Calculated properties

Q: What does AM05 give for CdHg4ZnSe3Te3 (space group Cm) (remark: doubtful: it includes the strain energy of another functional's geometry)?
A: The heat of formation is -0.28 eV/atom.

Q: What does DFT-PBEsol give for ordered SnSe0.25S1.75 (space group No. 160)?
A: The heat of formation is -0.43 eV/atom.

Task: estimate the DFT-PBE result for LiNbO3-type LiOsO3 (space group No. 161) (remark: doubtful: it includes the strain energy of another functional's geometry).
Answer: heat of formation -1.39 eV/atom

Q: What does revPBE+D3(BJ) give for a sheet of Si2CO2 (space group I-4m2) (1 layer)?
A: The heat of formation is -1.51 eV/atom.

Task: estimate the PBE+D3(BJ) result for InGaSeTe (space group No. 156).
Answer: heat of formation -0.37 eV/atom

Task: estimate the PET-OMat-S (machine-learned potential) result for ReRu (space group No. 166).
Answer: heat of formation 0.06 eV/atom

Q: What does r2SCAN+D3(BJ) give for a sheet of ThTe2I2 (space group No. 12) (layer number N = 1)?
A: The heat of formation is -1.25 eV/atom.

Q: What does rVV10 give for rutile-type MoO2 (remark: doubtful: it includes the strain energy of another functional's geometry)?
A: The heat of formation is -2.09 eV/atom.
As measured, MoO2 (P42/mnm) has a formation enthalpy of -130 kcal/mol, or -1.879 eV/atom (tetragonal, TiO2 type, 298 K).